Computed values

ZnSe (space group F-43m) doped with 3.4×10²⁰ cm⁻³ As occupying 1.56% of the Se sublattice, periodic array of neutral dopants, at the undoped r2SCAN lattice, no spin-orbit coupling; TASK on r²SCAN geometries (remark: not checked against measurements; its carriers are neither clearly free nor bound; the valence band edge is ill-defined); calculated mean energy of the minority-spin impurity band in the gap (above the valence band edge): 0.09 eV; calculated bottom of the minority-spin impurity band in the gap (above the valence band edge): -0.02 eV; calculated top of the minority-spin impurity band in the gap (above the valence band edge): 0.19 eV; filling of the minority-spin impurity band in the gap: 65 %; share on As of the minority-spin impurity band in the gap: 19 %; share on As's neighbors of the minority-spin impurity band in the gap: 15 %
Bi-doped 4H-SiC (P6₃mc, 0.781% of C sites substituted, 3.8×10²⁰ cm⁻³), periodic array of neutral dopants, site beside 4 Si (hexagonal), at the undoped r2SCAN lattice, site symmetry 3m, no spin-orbit coupling; r2SCAN meta-GGA (remark: not checked against measurements; another form is close in energy, and other methods may prefer it; its carriers are neither clearly free nor bound); calculated mean energy of the minority-spin impurity band in the gap (above the valence band edge): 0.27 eV; calculated bottom of the minority-spin impurity band in the gap (above the valence band edge): 0.07 eV; calculated top of the minority-spin impurity band in the gap (above the valence band edge): 0.59 eV; filling of the minority-spin impurity band in the gap: 100 %; share on Bi of the minority-spin impurity band in the gap: 26 %; share on Bi's neighbors of the minority-spin impurity band in the gap: 13 %
α-phase Ga2O3 (space group R-3c) with 3.12% of the Ga atoms replaced by Ce (1.3×10²¹ cm⁻³), periodic array of neutral dopants, at the undoped r2SCAN lattice, no spin-orbit coupling; TASK on r²SCAN geometries (remark: not checked against measurements; dopant states pin the Fermi level, so the carrier count is an estimate); calculated mean energy of the minority-spin impurity band in the gap (above the valence band edge): 0.28 eV; calculated bottom of the minority-spin impurity band in the gap (above the valence band edge): 0.12 eV; calculated top of the minority-spin impurity band in the gap (above the valence band edge): 0.38 eV; filling of the minority-spin impurity band in the gap: 100 %; share on Ce of the minority-spin impurity band in the gap: 8 %; share on Ce's neighbors of the minority-spin impurity band in the gap: 48 %
HfS2 (P-3m1) with P on 5.56% of the S sites (1.7×10²¹ cm⁻³), bulk layered crystal, periodic array of neutral dopants, at the undoped r2SCAN+rVV10 lattice, no spin-orbit coupling; HSE06 on r²SCAN+rVV10 geometries (remark: not checked against measurements; the valence band edge is ill-defined); calculated mean energy of the minority-spin impurity band in the gap (above the valence band edge): 0.69 eV; calculated bottom of the minority-spin impurity band in the gap (above the valence band edge): 0.52 eV; calculated top of the minority-spin impurity band in the gap (above the valence band edge): 1.05 eV; filling of the minority-spin impurity band in the gap: 0.0 %; share on P of the minority-spin impurity band in the gap: 34 %; share on P's neighbors of the minority-spin impurity band in the gap: 25 %
heavily thallium-doped 3C-SiC (F-43m, doping concentration 1.5×10²¹ cm⁻³, 3.12% Si-site substitution), periodic array of neutral dopants, at the undoped r2SCAN lattice, no spin-orbit coupling; TASK on r²SCAN geometries (remark: not checked against measurements; its carriers are neither clearly free nor bound; the valence band edge is ill-defined); calculated mean energy of the minority-spin impurity band in the gap (above the valence band edge): 0.25 eV; calculated bottom of the minority-spin impurity band in the gap (above the valence band edge): 0.11 eV; calculated top of the minority-spin impurity band in the gap (above the valence band edge): 0.39 eV; filling of the minority-spin impurity band in the gap: 52 %; share on Tl of the minority-spin impurity band in the gap: 14 %; share on Tl's neighbors of the minority-spin impurity band in the gap: 31 %
Mg_B-doped cubic BN (F-43m) at 3.12% B-site occupancy (2.7×10^21 cm^-3), periodic array of neutral dopants, at the undoped r2SCAN lattice, no spin-orbit coupling; TASK on r²SCAN geometries (remark: not checked against measurements; its carriers are neither clearly free nor bound; the valence band edge is ill-defined); calculated mean energy of the minority-spin impurity band in the gap (above the valence band edge): 0.12 eV; calculated bottom of the minority-spin impurity band in the gap (above the valence band edge): -0.01 eV; calculated top of the minority-spin impurity band in the gap (above the valence band edge): 0.33 eV; filling of the minority-spin impurity band in the gap: 55 %; share on Mg of the minority-spin impurity band in the gap: 4 %; share on Mg's neighbors of the minority-spin impurity band in the gap: 39 %
SiGe (space group F-43m) doped with 3.7×10²⁰ cm⁻³ Mg occupying 1.56% of the Si sublattice, ordered alloy, periodic array of neutral dopants, at the undoped r2SCAN lattice, no spin-orbit coupling; TASK on r²SCAN geometries (remark: not checked against measurements; its carriers are neither clearly free nor bound; the valence band edge is ill-defined); calculated mean energy of the minority-spin impurity band in the gap (above the valence band edge): 0.07 eV; calculated bottom of the minority-spin impurity band in the gap (above the valence band edge): -0.02 eV; calculated top of the minority-spin impurity band in the gap (above the valence band edge): 0.22 eV; filling of the minority-spin impurity band in the gap: 26 %; share on Mg of the minority-spin impurity band in the gap: 3 %; share on Mg's neighbors of the minority-spin impurity band in the gap: 29 %
α-Ga2O3 (R-3c) with Ce on 6.25% of the Ga sites (2.6×10²¹ cm⁻³), periodic array of neutral dopants, at the undoped r2SCAN lattice, no spin-orbit coupling; LAK on r²SCAN geometries (remark: not checked against measurements; dopant states pin the Fermi level, so the carrier count is an estimate); calculated mean energy of the minority-spin impurity band in the gap (above the valence band edge): 0.27 eV; calculated bottom of the minority-spin impurity band in the gap (above the valence band edge): 0.08 eV; calculated top of the minority-spin impurity band in the gap (above the valence band edge): 0.38 eV; filling of the minority-spin impurity band in the gap: 100 %; share on Ce of the minority-spin impurity band in the gap: 7 %; share on Ce's neighbors of the minority-spin impurity band in the gap: 48 %
AlP (F-43m) with C on 3.12% of the Al sites (7.6×10²⁰ cm⁻³), periodic array of neutral dopants, at the undoped r2SCAN lattice, no spin-orbit coupling; r2SCAN meta-GGA (remark: not checked against measurements); calculated mean energy of the minority-spin impurity band in the gap (above the valence band edge): 1.76 eV; calculated bottom of the minority-spin impurity band in the gap (above the valence band edge): 1.47 eV; calculated top of the minority-spin impurity band in the gap (above the valence band edge): 1.85 eV; filling of the minority-spin impurity band in the gap: 11 %; share on C of the minority-spin impurity band in the gap: 22 %; share on C's neighbors of the minority-spin impurity band in the gap: 38 %
InAlP2 (P-4m2) with a substitutional Ge concentration of 6.8×10²⁰/cm³ (6.25% of Al lattice sites), ordered alloy, periodic array of neutral dopants, at the undoped r2SCAN lattice, no spin-orbit coupling; LAK on r²SCAN geometries (remark: not checked against measurements); calculated mean energy of the minority-spin impurity band in the gap (above the valence band edge): 2.22 eV; calculated bottom of the minority-spin impurity band in the gap (above the valence band edge): 2.04 eV; calculated top of the minority-spin impurity band in the gap (above the valence band edge): 2.32 eV; filling of the minority-spin impurity band in the gap: 0.0 %; share on Ge of the minority-spin impurity band in the gap: 28 %; share on Ge's neighbors of the minority-spin impurity band in the gap: 40 %
Te-substituted InGaZnO4 (R3m, 11.1% of the Ga sublattice, 1.4×10²¹ cm⁻³), crystal with Ga and Zn in separate layers, periodic array of neutral dopants, at the undoped r2SCAN lattice, site symmetry m, no spin-orbit coupling; r2SCAN meta-GGA (remark: not checked against measurements; another form is close in energy, and other methods may prefer it); calculated mean energy of the minority-spin impurity band in the gap (above the valence band edge): 0.54 eV; calculated bottom of the minority-spin impurity band in the gap (above the valence band edge): 0.23 eV; calculated top of the minority-spin impurity band in the gap (above the valence band edge): 0.61 eV; filling of the minority-spin impurity band in the gap: 100 %; share on Te of the minority-spin impurity band in the gap: 23 %; share on Te's neighbors of the minority-spin impurity band in the gap: 54 %